DFT results

[r2SCAN] rhombohedral Y6TeO12 [R-3], (0001) facet, outermost layer 3 O, subsurface 3 O and 3 Y: outward displacement of the outermost O atoms relative to the slab centre = -0.15 angstrom
[r2SCAN] monoclinic Ta2Mo2C3 [C2/m], (31-1) facet, outermost layer Mo, subsurface Ta2C3: outward displacement of the outermost Mo atoms relative to the slab centre = -0.27 angstrom
[r2SCAN] beta-Al2TiO5, (100) facet, outermost layer Al2TiO5, subsurface Al2TiO5: outward displacement of the outermost Al atoms relative to the slab centre = -0.10 angstrom, outward displacement of the outermost Ti atoms relative to the slab centre = -0.03 angstrom
[r2SCAN+rVV10] triclinic AuP10 [P-1], (-111) facet, outermost layer Au2P, subsurface 2 P: outward displacement of the outermost Au atoms relative to the slab centre = -0.44 angstrom, outward displacement of the outermost P atoms relative to the slab centre = 0.06 angstrom
[r2SCAN+U] Ba4Mn3O10 [Cmce], (001) surface, ending in half a plane of O over BaMnO2, Ba, 2 O, Mn, 2 O, Ba, BaMnO2, 2 O and Mn: outward displacement of the outermost O atoms relative to the slab centre = -0.28 angstrom
[r2SCAN] orthorhombic Co2N [Pnnm], (100) facet, outermost layer a half layer of N, subsurface Co: outward displacement of the outermost N atoms relative to the slab centre = -0.16 angstrom
[r2SCAN] monoclinic K3NdV2O8 [P21/m], (100) facet, outermost layer a half layer of K, subsurface O: outward displacement of the outermost K atoms relative to the slab centre = -0.27 angstrom
[r2SCAN] orthorhombic YRh3Si2 [Imma], (101) facet, outermost layer a half layer of Rh, subsurface 2 Si: outward displacement of the outermost Rh atoms relative to the slab centre = -0.32 angstrom
[r2SCAN] orthorhombic SmIrSb [Pnma], (001) facet, outermost layer IrSb, subsurface Sm: outward displacement of the outermost Ir atoms relative to the slab centre = -0.40 angstrom, outward displacement of the outermost Sb atoms relative to the slab centre = 0.09 angstrom
[r2SCAN] Ca2(O2)F2 [C2/m], (001) surface, ending in F over Ca: outward displacement of the outermost F atoms relative to the slab centre = 0.01 angstrom
[r2SCAN] orthorhombic La5N4F [Immm], (013) facet, outermost layer a half layer of F, subsurface La: outward displacement of the outermost F atoms relative to the slab centre = -0.28 angstrom
[r2SCAN] Ba2InGaO5 [Imma], (130) surface, ending in half a plane of Ga over O: outward displacement of the outermost Ga atoms relative to the slab centre = -0.10 angstrom
[r2SCAN] hexagonal BaGaGe [P63/mmc], (0001) facet, outermost layer a half layer of Ba, subsurface Ge: outward displacement of the outermost Ba atoms relative to the slab centre = -0.27 angstrom
[r2SCAN+rVV10] tetragonal Y4SnTe3 [I4/mmm], (101) facet, outermost layer a half layer of YTe, subsurface YTe and YSn: outward displacement of the outermost Te atoms relative to the slab centre = 0.17 angstrom, outward displacement of the outermost Y atoms relative to the slab centre = -0.34 angstrom
[r2SCAN] orthorhombic Ta3N5 [Cmcm], (110) facet, outermost layer 2 N, subsurface N: outward displacement of the outermost N atoms relative to the slab centre = 0.00 angstrom
[r2SCAN] BiMnO3 [C2/c], (111) surface, ending in O (out of BiO) over half a plane of O, Bi (out of BiO) and Bi: outward displacement of the outermost O atoms relative to the slab centre = -0.10 angstrom
[r2SCAN] hexagonal NdNiAl [P-62m], (10-10) facet, outermost layer Nd, subsurface Ni: outward displacement of the outermost Nd atoms relative to the slab centre = -0.12 angstrom
[r2SCAN] Ti4Ta2C5 [C2/m], (10-1) surface, ending in Ta over Ti4C5: outward displacement of the outermost Ta atoms relative to the slab centre = -0.26 angstrom
[r2SCAN] LaAlO3 [Imma], (121) surface, ending in 2 O over O: outward displacement of the outermost O atoms relative to the slab centre = -0.22 angstrom
[r2SCAN] full-Heusler LuNi2Sn, (110) facet, outermost layer LuNi2Sn, subsurface LuNi2Sn: outward displacement of the outermost Ni atoms relative to the slab centre = -0.15 angstrom, outward displacement of the outermost Lu atoms relative to the slab centre = 0.24 angstrom, outward displacement of the outermost Sn atoms relative to the slab centre = 0.05 angstrom
[r2SCAN+rVV10] YAsTe [Pnma], (101) surface, ending in YTe over Te: outward displacement of the outermost Y atoms relative to the slab centre = -0.36 angstrom, outward displacement of the outermost Te atoms relative to the slab centre = 0.14 angstrom
[r2SCAN] orthorhombic Ag2SeO4 [Fddd], (111) facet, outermost layer Ag, subsurface O: outward displacement of the outermost Ag atoms relative to the slab centre = -0.42 angstrom
[r2SCAN] cubic CsBC3BrF9 [P213], (100) facet, outermost layer F, subsurface 2 F, F and CF: outward displacement of the outermost F atoms relative to the slab centre = 0.02 angstrom
[r2SCAN+rVV10] Sb16Te3 [R-3m], (10-119) surface, ending in Sb16Te3 over Sb16Te3: outward displacement of the outermost Te atoms relative to the slab centre = -0.14 angstrom
[r2SCAN] rhombohedral Mg3WO6 [R-3], (11-20) facet, outermost layer a half layer of Mg, subsurface O: outward displacement of the outermost Mg atoms relative to the slab centre = -0.48 angstrom
[r2SCAN] V2AlC MAX phase [P63/mmc], (10-11) facet, outermost layer a half layer of C, subsurface Al: outward displacement of the outermost C atoms relative to the slab centre = -0.15 angstrom
[r2SCAN] monoclinic Cs2NaCo(CN)6 [P21/c], (001) facet, outermost layer N, subsurface a half layer of Cs and C: outward displacement of the outermost N atoms relative to the slab centre = 0.01 angstrom
[r2SCAN] rock-salt HoSe [Fm-3m], (100) facet, outermost layer HoSe, subsurface HoSe: outward displacement of the outermost Ho atoms relative to the slab centre = -0.20 angstrom, outward displacement of the outermost Se atoms relative to the slab centre = 0.33 angstrom
[r2SCAN] Ba [Im-3m], (110) surface, ending in Ba over Ba: outward displacement of the outermost Ba atoms relative to the slab centre = -0.09 angstrom
[r2SCAN] orthorhombic Ba5Si2N6 [P212121], (010) facet, outermost layer Ba, subsurface Ba, N and N (remark: The ionisation energy lies outside the usual range, so it may be wrong): outward displacement of the outermost Ba atoms relative to the slab centre = -0.14 angstrom
[r2SCAN] tetragonal La4Sn2O [I4/mmm], (103) facet, outermost layer a half layer of La, subsurface La and Sn: outward displacement of the outermost La atoms relative to the slab centre = -0.02 angstrom
[r2SCAN] hexagonal Dy5Tl3 [P63/mcm], (10-10) facet, outermost layer Tl, subsurface Dy: outward displacement of the outermost Tl atoms relative to the slab centre = -0.14 angstrom